Relaxed structures from a DFT study of Co at the coincidence interface of Rh(111) with TiN(001)

They can include metastable forms and reference structures, such as a clean host or a free molecule. Learned potentials proposed many of the starting structures, and made any amorphous part.

A periodic cell (CoN44Rh95Ti44, net moment 2.9 μB), relaxed in r2SCAN with the first 38 atoms held:
184
Lattice="-2.6874 9.3093 0 -10.7495 0 0 0.4083 1.3822 21.9983" pbc="T T T"
N -6.881 10.196 18.382
Ti -6.222 1.343 18.542
N -8.317 1.757 18.542
N -1.761 2.547 18.546
Ti -3.831 2.932 18.534
N -5.904 3.469 18.491
Ti -7.936 3.831 18.547
N -10.029 4.297 18.529
N -3.457 5.067 18.523
Ti -5.543 5.539 18.524
N -7.606 6.022 18.494
N -11.761 6.814 18.474
N -5.158 7.612 18.507
Ti -7.256 8.15 18.543
N -9.307 8.539 18.509
Ti -4.852 9.744 18.547
Ti -10.439 2.173 18.62
Ti -1.404 4.754 18.635
Ti -9.648 6.369 18.592
Ti -3.11 7.27 18.577
Ti -11.348 8.917 18.623
N -2.752 9.334 18.558
Rh -2.211 2.111 20.636
Rh -3.568 4.478 20.612
Rh -7.611 6.613 20.608
Rh -4.902 6.829 20.635
Rh -8.946 8.991 20.632
Rh -7.676 2.021 20.659
Rh -6.253 4.283 20.658
Rh -3.489 9.085 20.696
Rh -4.891 2.052 20.825
Rh -9.053 4.38 20.77
Rh -6.227 9.084 20.819
Rh -2.175 6.724 20.885
Rh -10.283 2.064 21.022
Rh -0.878 4.394 21.004
Rh -10.323 6.718 20.964
Rh -11.631 9.037 21.001
Rh -6.69 4.529 0.898
Rh -8.048 6.853 0.941
Rh -8.049 2.213 0.957
Rh -5.346 2.225 0.96
Rh -2.685 2.228 1.025
Rh -9.368 4.552 1.048
Rh -4.015 4.579 0.959
Rh -5.34 6.899 0.974
Rh -9.403 9.182 0.955
Rh -6.689 9.214 0.988
Rh -10.7 6.891 1.122
Rh -2.657 6.867 1.103
Rh -12.04 9.215 1.144
Rh -4.016 9.197 1.055
Rh -10.699 2.222 1.158
Rh -1.304 4.541 1.154
Rh -5.365 3.768 3.133
Rh -6.701 6.086 3.145
Rh -6.693 1.441 3.178
Rh -4.031 1.439 3.171
Rh -1.333 1.437 3.235
Rh -8.019 3.771 3.188
Rh -2.693 3.767 3.218
Rh -9.354 6.101 3.248
Rh -4.035 6.096 3.195
Rh -8.045 8.416 3.177
Rh -5.374 8.421 3.188
Rh -2.66 8.42 3.248
Rh -9.347 1.448 3.278
Rh -10.694 3.774 3.282
Rh -12.051 6.098 3.271
Rh -10.696 8.429 3.274
Rh -10.715 0.667 5.409
Rh -5.38 0.66 5.399
Rh -2.684 0.654 5.369
Rh -6.713 2.981 5.416
Rh -4.04 2.986 5.365
Rh -1.319 2.989 5.382
Rh -8.045 5.314 5.447
Rh -5.383 5.314 5.362
Rh -2.664 5.313 5.373
Rh -6.729 7.644 5.38
Rh -4.013 7.635 5.37
Rh -12.048 7.657 5.447
Rh -8.023 0.662 5.482
Rh -9.365 2.999 5.461
Rh -10.707 5.332 5.468
Rh -9.375 7.646 5.495
Rh -2.676 2.212 7.502
Rh -4.023 4.547 7.497
Rh -1.33 4.529 7.544
Rh -5.375 6.876 7.507
Rh -2.666 6.85 7.534
Rh -6.728 9.2 7.543
Rh -4.013 9.18 7.521
Rh -10.733 2.215 7.565
Rh -5.39 2.196 7.586
Rh -6.71 4.52 7.6
Rh -12.073 9.198 7.625
Rh -8.018 2.218 7.724
Rh -9.365 4.555 7.719
Rh -10.722 6.889 7.713
Rh -8.051 6.858 7.695
Rh -9.373 9.19 7.798
Rh -3.983 1.435 9.692
Rh -1.326 1.422 9.75
Rh -2.68 3.749 9.715
Rh -5.32 3.755 9.731
Rh -4.033 6.078 9.697
Rh -5.358 8.407 9.683
Rh -9.457 1.423 9.785
Rh -10.808 3.73 9.758
Rh -6.648 6.046 9.787
Rh -1.408 6.047 9.774
Rh -2.711 8.39 9.775
Co -6.618 1.417 10.023
Rh -7.961 8.382 10.018
Rh -10.794 8.498 10.048
Rh -8.041 3.706 10.094
Rh -9.45 6.111 10.093
Ti -1.734 2.632 12.015
Ti -3.435 5.09 11.978
Ti -5.111 7.589 12.005
Ti -4.147 0.853 12.057
Ti -8.355 1.746 12.113
Ti -5.874 3.411 12.083
Ti -10.073 4.266 12.097
Ti -7.6 5.969 12.121
Ti -11.797 6.852 12.085
Ti -2.743 9.449 12.072
N -6.284 1.333 12.203
N -7.97 3.856 12.207
N -9.675 6.37 12.201
N -7.248 8.088 12.166
Ti -9.324 8.549 12.164
N -11.378 8.919 12.176
N -10.422 2.185 12.317
N -3.805 3.003 12.305
N -1.378 4.706 12.332
N -5.509 5.528 12.291
N -3.081 7.235 12.3
N -4.785 9.783 12.282
N -6.869 10.199 14.244
Ti -6.263 1.329 14.297
N -8.341 1.739 14.276
Ti -10.421 2.171 14.33
N -1.739 2.586 14.31
Ti -3.799 3.003 14.286
N -5.893 3.431 14.27
Ti -7.975 3.855 14.306
N -10.052 4.283 14.289
Ti -1.38 4.721 14.306
N -3.446 5.12 14.31
Ti -5.517 5.543 14.289
N -7.605 5.972 14.264
Ti -9.688 6.382 14.296
N -11.759 6.822 14.275
Ti -3.09 7.248 14.292
N -5.159 7.66 14.268
Ti -7.232 8.086 14.284
N -9.317 8.511 14.263
Ti -11.402 8.927 14.314
N -2.715 9.358 14.285
Ti -4.782 9.771 14.284
N -6.267 1.327 16.424
Ti -8.343 1.737 16.411
Ti -1.739 2.582 16.443
N -3.817 3.005 16.435
Ti -5.897 3.448 16.389
N -7.974 3.862 16.431
Ti -10.05 4.276 16.439
Ti -3.441 5.108 16.445
N -5.525 5.546 16.434
Ti -7.612 6.003 16.39
N -9.682 6.401 16.432
Ti -11.758 6.818 16.434
Ti -5.157 7.639 16.404
N -7.238 8.09 16.414
Ti -9.319 8.53 16.377
N -11.396 8.939 16.45
Ti -2.72 9.355 16.432
N -4.793 9.767 16.438
Ti -6.867 10.188 16.361
N -10.416 2.161 16.481
N -1.373 4.692 16.478
N -3.084 7.231 16.457

A slab (CoN44Rh95Ti44, net moment 7.5 μB), relaxed in r2SCAN with the first 38 atoms held:
184
Lattice="-2.6874 9.3093 0 -10.7495 0 0 0 0 32.61" pbc="T T F"
N -4.193 0.887 12.735
N -5.904 3.469 12.844
N -7.606 6.022 12.847
N -11.761 6.814 12.827
N -0.064 0.025 12.911
Ti -2.164 0.435 12.9
Ti -6.222 1.343 12.895
N -8.317 1.757 12.895
N -1.761 2.547 12.899
Ti -3.831 2.932 12.887
Ti -7.936 3.831 12.899
N -10.029 4.297 12.882
N -3.457 5.067 12.876
Ti -5.543 5.539 12.877
Ti -9.648 6.369 12.945
Ti -3.11 7.27 12.93
N -5.158 7.612 12.86
Ti -7.256 8.15 12.896
N -9.307 8.539 12.862
Ti -10.439 2.173 12.973
Ti -1.404 4.754 12.988
Ti -11.348 8.917 12.976
Rh -7.676 2.021 15.012
Rh -2.211 2.111 14.989
Rh -6.253 4.283 15.011
Rh -3.568 4.478 14.965
Rh -7.611 6.613 14.961
Rh -4.902 6.829 14.988
Rh -8.946 8.991 14.985
Rh -3.489 9.085 15.049
Rh -9.053 4.38 15.123
Rh -4.891 2.052 15.178
Rh -2.175 6.724 15.238
Rh -6.227 9.084 15.172
Rh -10.323 6.718 15.317
Rh -10.283 2.064 15.375
Rh -11.627 4.394 15.357
Rh -11.631 9.037 15.354
N -2.106 0.466 6.51
N -6.268 1.318 6.505
N -10.417 2.162 6.524
N -3.818 3.008 6.507
N -7.977 3.856 6.516
N -1.376 4.699 6.519
N -5.529 5.545 6.509
N -9.686 6.393 6.515
N -3.086 7.236 6.518
N -7.241 8.084 6.502
N -11.396 8.932 6.517
Ti -0.032 0.046 6.689
Ti -4.186 0.891 6.657
Ti -8.344 1.738 6.686
Ti -1.737 2.585 6.685
Ti -5.9 3.433 6.671
Ti -10.052 4.276 6.686
Ti -3.448 5.12 6.682
Ti -7.612 5.972 6.677
Ti -11.761 6.815 6.679
Ti -5.159 7.659 6.674
Ti -9.324 8.509 6.676
N -4.187 0.892 8.623
N -5.897 3.43 8.644
N -5.164 7.662 8.65
N -0.032 0.045 8.669
Ti -2.11 0.463 8.67
Ti -6.264 1.319 8.665
N -8.343 1.738 8.664
Ti -10.416 2.161 8.694
N -1.741 2.584 8.665
Ti -3.819 3.006 8.666
Ti -7.976 3.856 8.678
N -10.052 4.276 8.664
Ti -1.374 4.699 8.682
N -3.451 5.123 8.663
Ti -5.529 5.547 8.67
N -7.609 5.969 8.653
Ti -9.688 6.393 8.678
N -11.76 6.815 8.655
Ti -3.084 7.235 8.68
Ti -7.241 8.087 8.661
N -9.321 8.509 8.651
Ti -11.398 8.932 8.684
Ti -4.185 0.886 10.699
Ti -5.902 3.45 10.719
Ti -7.619 5.996 10.734
Ti -5.155 7.638 10.73
Ti -9.326 8.521 10.732
Ti -0.033 0.042 10.761
N -2.106 0.458 10.8
N -6.27 1.323 10.792
Ti -8.345 1.738 10.752
N -10.417 2.158 10.836
Ti -1.737 2.578 10.754
N -3.818 3.003 10.791
N -7.976 3.858 10.808
Ti -10.054 4.28 10.769
N -1.373 4.693 10.83
Ti -3.437 5.101 10.754
N -5.529 5.545 10.794
N -9.684 6.399 10.814
Ti -11.759 6.814 10.769
N -3.085 7.234 10.817
N -7.243 8.088 10.789
N -11.397 8.936 10.827
Rh -6.306 1.254 17.316
Rh -3.593 1.291 17.344
Rh -7.644 3.591 17.306
Rh -4.936 3.612 17.328
Rh -6.279 5.912 17.258
Rh -3.609 5.965 17.314
Rh -7.637 8.234 17.297
Rh -4.934 8.282 17.341
Rh -0.93 1.275 17.403
Rh -2.279 3.616 17.377
Rh -8.96 5.928 17.388
Rh -8.954 1.283 17.495
Rh -10.299 3.606 17.502
Rh -11.653 5.929 17.502
Rh -13.008 8.254 17.452
Rh -10.295 8.269 17.464
Rh -4.938 0.496 19.523
Rh -6.281 2.829 19.524
Rh -3.608 2.828 19.539
Rh -7.609 5.153 19.526
Rh -4.943 5.155 19.498
Rh -6.279 7.475 19.511
Rh -10.323 0.502 19.599
Rh -7.606 0.501 19.604
Rh -2.268 0.5 19.556
Rh -8.949 2.831 19.614
Rh -0.928 2.828 19.594
Rh -10.299 5.155 19.619
Rh -2.28 5.159 19.584
Rh -11.658 7.485 19.619
Rh -8.946 7.478 19.571
Rh -3.622 7.487 19.566
Rh -4.94 2.046 21.76
Rh -2.263 2.042 21.762
Rh -10.315 2.056 21.788
Rh -7.615 2.052 21.782
Rh -11.662 4.382 21.784
Rh -8.955 4.383 21.783
Rh -6.276 4.374 21.759
Rh -3.608 4.378 21.759
Rh -10.307 6.712 21.792
Rh -7.61 6.702 21.762
Rh -4.945 6.711 21.759
Rh -2.262 6.711 21.78
Rh -11.657 9.042 21.794
Rh -8.958 9.03 21.777
Rh -6.28 9.021 21.763
Rh -3.611 9.026 21.781
Rh -3.586 1.244 23.939
Rh -0.927 1.257 23.943
Rh -4.939 3.603 23.943
Rh -2.257 3.593 23.942
Rh -6.265 5.942 23.944
Rh -3.615 5.95 23.941
Rh -7.601 8.247 23.949
Rh -8.968 1.285 23.958
Rh -6.272 1.271 23.953
Rh -10.311 3.611 23.955
Rh -7.618 3.601 23.957
Rh -11.664 5.935 23.957
Rh -8.958 5.93 23.959
Rh -13.024 8.264 23.951
Rh -10.309 8.261 23.959
Co -4.942 8.253 23.967
Rh -10.317 0.504 26.098
Rh -7.623 0.499 26.105
Rh -4.933 0.49 26.102
Rh -2.252 0.474 26.071
Rh -8.97 2.832 26.107
Rh -6.278 2.822 26.105
Rh -3.596 2.82 26.09
Rh -0.909 2.827 26.094
Rh -4.937 5.15 26.099
Rh -2.255 5.149 26.093
Rh -10.315 5.164 26.105
Rh -7.621 5.151 26.108
Rh -11.662 7.485 26.102
Rh -8.966 7.48 26.108
Rh -6.258 7.485 26.074
Rh -3.614 7.491 26.071

A slab (CoN44Rh95Ti44, net moment 6.9 μB), relaxed in r2SCAN with the first 38 atoms held:
184
Lattice="-2.6874 9.3093 0 -10.7495 0 0 0 0 32.61" pbc="T T F"
N -4.193 0.887 12.735
N -5.904 3.469 12.844
N -7.606 6.022 12.847
N -11.761 6.814 12.827
N -0.064 0.025 12.911
Ti -2.164 0.435 12.9
Ti -6.222 1.343 12.895
N -8.317 1.757 12.895
N -1.761 2.547 12.899
Ti -3.831 2.932 12.887
Ti -7.936 3.831 12.899
N -10.029 4.297 12.882
N -3.457 5.067 12.876
Ti -5.543 5.539 12.877
Ti -9.648 6.369 12.945
Ti -3.11 7.27 12.93
N -5.158 7.612 12.86
Ti -7.256 8.15 12.896
N -9.307 8.539 12.862
Ti -10.439 2.173 12.973
Ti -1.404 4.754 12.988
Ti -11.348 8.917 12.976
Rh -7.676 2.021 15.012
Rh -2.211 2.111 14.989
Rh -6.253 4.283 15.011
Rh -3.568 4.478 14.965
Rh -7.611 6.613 14.961
Rh -4.902 6.829 14.988
Rh -8.946 8.991 14.985
Rh -3.489 9.085 15.049
Rh -9.053 4.38 15.123
Rh -4.891 2.052 15.178
Rh -2.175 6.724 15.238
Rh -6.227 9.084 15.172
Rh -10.323 6.718 15.317
Rh -10.283 2.064 15.375
Rh -11.627 4.394 15.357
Rh -11.631 9.037 15.354
N -2.106 0.466 6.51
N -6.268 1.318 6.505
N -10.417 2.162 6.524
N -3.818 3.008 6.507
N -7.977 3.856 6.516
N -1.376 4.699 6.519
N -5.529 5.545 6.509
N -9.686 6.393 6.515
N -3.086 7.236 6.518
N -7.242 8.084 6.501
N -11.396 8.932 6.517
Ti -0.032 0.046 6.689
Ti -4.186 0.891 6.657
Ti -8.344 1.738 6.686
Ti -1.737 2.585 6.685
Ti -5.9 3.433 6.671
Ti -10.052 4.276 6.686
Ti -3.448 5.12 6.682
Ti -7.612 5.971 6.677
Ti -11.761 6.815 6.679
Ti -5.159 7.659 6.674
Ti -9.324 8.509 6.676
N -4.187 0.892 8.623
N -5.897 3.43 8.644
N -5.164 7.662 8.65
N -0.032 0.045 8.669
Ti -2.11 0.463 8.67
Ti -6.264 1.319 8.665
N -8.343 1.738 8.664
Ti -10.416 2.161 8.695
N -1.741 2.583 8.665
Ti -3.819 3.006 8.666
Ti -7.976 3.856 8.678
N -10.052 4.276 8.664
Ti -1.374 4.699 8.682
N -3.451 5.123 8.662
Ti -5.53 5.547 8.669
N -7.609 5.969 8.653
Ti -9.688 6.393 8.678
N -11.76 6.815 8.655
Ti -3.084 7.235 8.68
Ti -7.241 8.087 8.661
N -9.321 8.509 8.651
Ti -11.398 8.932 8.684
Ti -4.185 0.886 10.699
Ti -5.902 3.45 10.719
Ti -7.619 5.996 10.734
Ti -5.155 7.638 10.73
Ti -9.326 8.521 10.732
Ti -0.033 0.042 10.762
N -2.106 0.458 10.8
N -6.27 1.323 10.791
Ti -8.345 1.738 10.752
N -10.417 2.158 10.837
Ti -1.737 2.578 10.754
N -3.818 3.003 10.791
N -7.976 3.859 10.808
Ti -10.054 4.281 10.769
N -1.373 4.693 10.83
Ti -3.437 5.101 10.754
N -5.529 5.545 10.795
N -9.684 6.399 10.814
Ti -11.759 6.814 10.769
N -3.086 7.234 10.817
N -7.243 8.088 10.789
N -11.397 8.937 10.827
Rh -6.306 1.256 17.309
Rh -3.591 1.292 17.345
Rh -7.64 3.595 17.307
Rh -4.933 3.611 17.323
Rh -6.277 5.913 17.26
Rh -3.607 5.964 17.317
Rh -7.636 8.238 17.3
Rh -4.931 8.283 17.337
Rh -0.925 1.275 17.412
Rh -2.278 3.616 17.378
Rh -8.958 5.931 17.388
Rh -8.949 1.289 17.493
Rh -10.296 3.606 17.502
Rh -11.651 5.93 17.501
Rh -13.005 8.256 17.454
Rh -10.293 8.272 17.463
Rh -4.935 0.497 19.526
Rh -6.277 2.831 19.522
Rh -3.606 2.832 19.539
Rh -7.607 5.154 19.527
Rh -4.94 5.158 19.502
Rh -6.279 7.474 19.506
Rh -10.321 0.501 19.606
Rh -7.602 0.504 19.603
Rh -2.267 0.504 19.556
Rh -8.948 2.832 19.617
Rh -0.926 2.83 19.595
Rh -10.297 5.158 19.617
Rh -2.276 5.159 19.584
Rh -11.653 7.484 19.617
Rh -8.945 7.479 19.576
Rh -3.617 7.486 19.562
Rh -6.281 9.031 21.744
Rh -4.94 2.046 21.759
Rh -10.313 2.058 21.793
Rh -7.614 2.053 21.784
Rh -2.26 2.051 21.767
Rh -11.656 4.384 21.784
Rh -8.954 4.377 21.773
Rh -6.278 4.375 21.761
Rh -3.606 4.38 21.76
Rh -10.303 6.711 21.791
Rh -7.614 6.701 21.763
Rh -4.945 6.706 21.75
Rh -2.252 6.709 21.78
Rh -11.658 9.045 21.783
Rh -8.958 9.031 21.776
Rh -3.599 9.03 21.776
Rh -3.6 1.266 23.941
Rh -4.939 3.598 23.95
Rh -2.253 3.602 23.943
Rh -6.281 5.93 23.949
Rh -3.601 5.933 23.943
Rh -4.948 8.256 23.945
Rh -8.962 1.279 23.968
Rh -6.276 1.267 23.959
Rh -0.91 1.272 23.951
Rh -10.307 3.612 23.957
Rh -7.621 3.607 23.963
Rh -11.653 5.935 23.959
Rh -8.96 5.944 23.976
Rh -7.631 8.245 23.968
Rh -12.996 8.261 23.954
Rh -10.297 8.255 23.978
Co -8.963 7.482 26.05
Rh -10.308 0.498 26.107
Rh -7.613 0.488 26.114
Rh -4.947 0.486 26.109
Rh -2.259 0.501 26.099
Rh -8.968 2.846 26.114
Rh -6.278 2.814 26.115
Rh -3.596 2.823 26.1
Rh -0.91 2.829 26.103
Rh -2.251 5.148 26.1
Rh -10.308 5.169 26.107
Rh -7.623 5.168 26.113
Rh -4.94 5.15 26.104
Rh -11.65 7.479 26.108
Rh -6.286 7.471 26.106
Rh -3.594 7.479 26.104

A slab (CoN44Rh96Ti44, net moment 6.1 μB), relaxed in r2SCAN with the first 38 atoms held:
185
Lattice="-2.6874 9.3093 0 -10.7495 0 0 0 0 32.61" pbc="T T F"
N -4.193 0.887 12.735
N -5.904 3.469 12.844
N -7.606 6.022 12.847
N -11.761 6.814 12.827
N -0.064 0.025 12.911
Ti -2.164 0.435 12.9
Ti -6.222 1.343 12.895
N -8.317 1.757 12.895
N -1.761 2.547 12.899
Ti -3.831 2.932 12.887
Ti -7.936 3.831 12.899
N -10.029 4.297 12.882
N -3.457 5.067 12.876
Ti -5.543 5.539 12.877
Ti -9.648 6.369 12.945
Ti -3.11 7.27 12.93
N -5.158 7.612 12.86
Ti -7.256 8.15 12.896
N -9.307 8.539 12.862
Ti -10.439 2.173 12.973
Ti -1.404 4.754 12.988
Ti -11.348 8.917 12.976
Rh -7.676 2.021 15.012
Rh -2.211 2.111 14.989
Rh -6.253 4.283 15.011
Rh -3.568 4.478 14.965
Rh -7.611 6.613 14.961
Rh -4.902 6.829 14.988
Rh -8.946 8.991 14.985
Rh -3.489 9.085 15.049
Rh -9.053 4.38 15.123
Rh -4.891 2.052 15.178
Rh -2.175 6.724 15.238
Rh -6.227 9.084 15.172
Rh -10.323 6.718 15.317
Rh -10.283 2.064 15.375
Rh -11.627 4.394 15.357
Rh -11.631 9.037 15.354
Co -7.085 8.197 4.722
N -2.085 0.483 6.536
N -6.279 1.334 6.525
N -10.418 2.164 6.532
N -3.816 3.008 6.507
N -7.98 3.856 6.517
N -1.373 4.697 6.525
N -5.519 5.528 6.529
N -9.694 6.387 6.527
N -3.083 7.232 6.519
N -7.25 8.075 6.547
N -11.4 8.935 6.518
Ti -4.189 0.961 6.616
Ti -5.101 7.628 6.631
Ti -0.021 0.064 6.69
Ti -8.341 1.759 6.691
Ti -1.723 2.584 6.689
Ti -5.9 3.434 6.677
Ti -10.063 4.277 6.69
Ti -3.448 5.099 6.685
Ti -7.614 5.905 6.654
Ti -11.771 6.799 6.68
Ti -9.383 8.529 6.651
N -4.188 0.894 8.613
N -5.896 3.431 8.648
N -7.608 5.969 8.647
N -5.16 7.659 8.639
Ti -7.237 8.09 8.624
N -9.322 8.509 8.644
N -0.033 0.047 8.671
Ti -2.123 0.448 8.659
Ti -6.259 1.306 8.668
N -8.343 1.738 8.668
Ti -10.418 2.159 8.704
N -1.739 2.581 8.669
Ti -3.815 2.999 8.674
Ti -7.979 3.858 8.686
N -10.054 4.277 8.668
Ti -1.373 4.704 8.69
N -3.45 5.122 8.665
Ti -5.531 5.562 8.673
Ti -9.681 6.401 8.675
N -11.76 6.815 8.657
Ti -3.083 7.24 8.681
Ti -11.399 8.929 8.686
Ti -4.185 0.887 10.702
Ti -5.901 3.448 10.722
Ti -7.619 5.994 10.736
Ti -5.155 7.639 10.734
Ti -9.327 8.52 10.733
Ti -0.031 0.042 10.763
N -2.106 0.459 10.798
N -6.27 1.324 10.793
Ti -8.344 1.74 10.753
N -10.417 2.158 10.84
Ti -1.737 2.579 10.757
N -3.818 3.001 10.793
N -7.976 3.861 10.81
Ti -10.054 4.281 10.771
N -1.373 4.692 10.833
Ti -3.439 5.101 10.755
N -5.529 5.544 10.796
N -9.684 6.399 10.814
Ti -11.76 6.812 10.77
N -3.087 7.234 10.816
N -7.243 8.088 10.779
N -11.396 8.937 10.826
Rh -6.306 1.256 17.311
Rh -3.593 1.291 17.346
Rh -7.641 3.594 17.308
Rh -4.935 3.61 17.323
Rh -6.278 5.913 17.262
Rh -3.608 5.965 17.317
Rh -7.636 8.237 17.301
Rh -4.932 8.283 17.338
Rh -0.928 1.277 17.406
Rh -2.279 3.617 17.377
Rh -8.958 5.93 17.388
Rh -8.949 1.287 17.491
Rh -10.297 3.606 17.502
Rh -11.651 5.929 17.502
Rh -13.006 8.256 17.453
Rh -10.294 8.271 17.463
Rh -4.936 0.497 19.528
Rh -6.278 2.831 19.523
Rh -3.607 2.831 19.539
Rh -7.608 5.153 19.529
Rh -4.941 5.158 19.503
Rh -6.28 7.475 19.509
Rh -10.323 0.502 19.602
Rh -7.605 0.503 19.603
Rh -2.267 0.505 19.554
Rh -8.948 2.832 19.614
Rh -0.926 2.83 19.594
Rh -10.297 5.156 19.619
Rh -2.277 5.159 19.584
Rh -11.655 7.485 19.618
Rh -8.946 7.479 19.572
Rh -3.618 7.487 19.563
Rh -4.94 2.047 21.759
Rh -2.262 2.05 21.764
Rh -10.312 2.058 21.788
Rh -7.615 2.055 21.783
Rh -11.659 4.383 21.784
Rh -8.955 4.383 21.784
Rh -6.277 4.374 21.761
Rh -3.607 4.379 21.759
Rh -10.305 6.711 21.792
Rh -7.615 6.701 21.764
Rh -4.944 6.704 21.751
Rh -2.255 6.707 21.78
Rh -11.654 9.041 21.793
Rh -8.96 9.031 21.777
Rh -6.286 9.028 21.755
Rh -3.6 9.031 21.774
Rh -3.598 1.271 23.944
Rh -0.912 1.276 23.947
Rh -4.938 3.599 23.95
Rh -2.257 3.602 23.945
Rh -6.278 5.926 23.949
Rh -3.601 5.928 23.944
Rh -4.943 8.253 23.945
Rh -8.966 1.281 23.964
Rh -6.276 1.273 23.959
Rh -10.311 3.608 23.959
Rh -7.617 3.604 23.962
Rh -11.657 5.933 23.959
Rh -8.961 5.932 23.962
Rh -13.003 8.259 23.954
Rh -10.308 8.262 23.964
Rh -7.621 8.252 23.953
Rh -10.315 0.502 26.106
Rh -7.623 0.502 26.115
Rh -4.934 0.493 26.111
Rh -2.252 0.496 26.099
Rh -8.968 2.832 26.113
Rh -6.279 2.822 26.115
Rh -3.595 2.821 26.101
Rh -0.909 2.828 26.102
Rh -4.937 5.148 26.106
Rh -10.313 5.158 26.11
Rh -7.622 5.152 26.116
Rh -2.253 5.154 26.102
Rh -11.658 7.484 26.109
Rh -8.966 7.482 26.116
Rh -6.278 7.474 26.109
Rh -3.597 7.48 26.102
